Computed values

zinc-blende GaAs (F-43m), N on As's site next to O on As's site, charge +1, atom: O with 3 Ga at 2.01 to 2.02 Å, part of the defect by PBEsol ΔSCF on r2SCAN geometries (remark: such values missed their lab check; one k-point can split like atoms by about 0.3 eV; less sure, as charge may have moved towards the hole) -> O 1s core-level binding energy shift relative to substitutional O on the As site in charge state +1 -0.03 eV
amorphous SiO2 on amorphous InGaZnO4 (model 2), O atom (bonded to 1 H at 0.97 Å, 2 Zn at 1.99 to 2.02 Å and 1 In at 2.28 Å; bonded to the added H; 1.0 Å into the amorphous InGaZnO4 from the interface) at interstitial H (charge +1; 0.1 Å into the amorphous InGaZnO4 from the interface) in a stack by HSE06 ΔSCF (remark: atoms' shifts narrowly missed their lab check; one small model of the interface) -> O 1s core-level shift relative to the same atom in the defect-free structure 3.23 eV